Simulation summary

[r2SCAN] a-In–Ga–Zn–O with cation ratio In:Ga:Zn = 1:1:4, O atom (bonded to 1 In and 3 Zn; 3.10 Å from the defect) at an O vacancy holding two H (charge 0; as two H on metals; the missing O was bonded to 4 Zn; nearest metals Zn at 1.9 Å, Zn at 2.0 Å, Zn at 2.1 Å, Zn at 2.1 Å and Zn at 3.7 Å) (remark: such values missed their lab check; a learned potential made the glass; includes a lasting rearrangement of the glass): ¹⁷O C_Q = -2.52 MHz, asymmetry parameter η of the electric field gradient tensor = 0.72
[r2SCAN-D4/SMD//B3LYP-D4] Si–N bond rupture upon H₃PO₄ attack on the silicon nitride model compound Si(NH₂)F₂-N(SiH₃)₂ in aqueous media, explicit solvation by 3 further H2O, 1 mol dm⁻³ etchant, by an associative mechanism (remark: this method missed its lab check; the change with temperature is unreliable; ωB97M-V's Si-N barriers are far below those from measured etch rates): log10 of the Eyring rate constant per bond (s⁻¹) at 80 °C and 1 M etchant = 6.3, log10 of the Eyring rate constant per bond (s⁻¹) at 160 °C and 1 M etchant = 5.4
[PBE0-D3(BJ)//ωB97X-D3(BJ)] the gas-phase ion-pair formation e⁻ + NbOCl2 → NbOCl⁺ + Cl⁻ + e⁻ (remark: not checked against measurements): thermochemical threshold at 0 K = 9.19 eV
[transition-state theory on rev-vdW-DF2//r2SCAN+rVV10] bare TiN(100), reaction AlMe3 → C3H8Al* + H* (by C-H scission, on the surface's metal atoms; AlMe3 = trimethylaluminium), 1.16 nm² cell, gas at 10 Pa (remark: this method missed its lab check on sticking probabilities): Arrhenius activation energy at 250 °C, relative to the adsorbed state = 1.75 eV, base-10 logarithm of the unimolecular rate constant from the adsorbed state in s⁻¹ at 250 °C = -4.1, log10 of the backward rate constant (s⁻¹) at 250 °C = 7.5, log10 of the reaction probability at 250 °C = -7.1